First-principles data

Q: What does HISS give for fluorine substituting for oxygen in amorphous InGaZnO4 with a low density of 5.53 g/cm³ (remark: a learned potential made the glass; not checked against measurements; some of the neutral vacancies are shallow in r2SCAN, and may ionise in a larger cell)?
A: The standard deviation over sites of the Fermi level, counted upwards from the conduction band minimum, at which the ion takes two electrons and parts into a neutral O vacancy and a distant ion (charge +1) is 0.22 eV.